First-principles data

Calculations on Li4Yb(BO3)2 (Pnnm, No. 58) with r²SCAN yield an Yb-5d N(EF) per eV per Yb atom of 0.003, an Yb-4f N(EF) per eV per Yb atom of 1.49, a B-2p N(EF) per eV per B atom of 0.002 and an O-2p N(EF) per eV per O atom of 0.002. With r²SCAN, we obtain for Cu2SnSe2S (Cmc21, No. 36) an interband ε2 at 0.5 eV of 5.2, an interband ε2 at 0.75 eV of 6.1, an interband ε2 at 1 eV of 8.7, an interband ε2 at 1.25 eV of 5.0, an interband ε2 at 1.5 eV of 7.2 and an interband ε2 at 2 eV of 8.9. With HSE06, we obtain for Na2Mg2US6 (C2/m, No. 12) a theoretical Eg (direct) of 2.30 eV, a theoretical band-gap energy (incl. SOC) of 2.09 eV and a theoretical smallest same-k valence-to-conduction gap with SOC of 2.12 eV. Calculations on TiBe3 (R-3m, No. 166) with r²SCAN yield a volume of 10.2 Å3/atom. Calculations on LuAsP4 (P21/m, No. 11) with r2SCAN + SOC yield a r2SCAN-calculated gap including spin-orbit effects of 0.44 eV. Calculations on BiGa2IrO8 (Cmmm, No. 65) with r²SCAN yield a volume of 11.1 Å3/atom. Calculations on NbNi4Zn3 (R-3m, No. 166) with r²SCAN yield a worst-axis ρ0λ of 15.2 ×10⁻¹⁶ Ω m². With r²SCAN, we obtain for MgHfTeO6 (P-31c) an E_hull of 103 meV per atom, a cohesion energy of 5.39 eV/atom, a theoretical density of 6.61 g/cm³ and a spin-orbit-corrected formation energy per atom of -2.338 eV/atom. With r²SCAN, we obtain for LaAg6Ga2 (P4/mmm, No. 123) a modulus of rigidity of 25.6 GPa, a modulus of elasticity of 70.0 GPa, a Poisson's ratio σ of 0.37, a theoretical density of 8.79 g/cm³, a bulk modulus of elasticity of 88.4 GPa and a universal elastic anisotropy index of 2.6. With r²SCAN, we obtain for Mn2GaAl (P4/mmm) an electron occupation of the 3d subshell per manganese atom of 5.8, an occupied Mn 3d band center relative to the Fermi level of -2.45 eV, an electron occupation of the 4s subshell per gallium atom of 1.1, an occupied Ga 4s band center relative to the Fermi level of -7.34 eV, an electron occupation of the 4p subshell per gallium atom of 2.6 and an occupied Ga 4p band center relative to the Fermi level of -3.71 eV. With r²SCAN, we obtain for ZnCrO4 (P21/c, No. 14) a heat of formation of -1.75 eV/atom. Calculations on LaRh2Ge2 (I4/mmm, No. 139) with r²SCAN yield a principal EFG component Vzz at the La site of -6.26 ×10²¹ V/m², a La quadrupolar asymmetry parameter ηQ of 0.00, a size of the La NMR quadrupolar coupling CQ of 31.2 MHz, a highest La NQR frequency of 6.68 MHz, a principal EFG component Vzz at the Rh site of -3.24 ×10²¹ V/m² and a Rh quadrupolar asymmetry parameter ηQ of 0.00.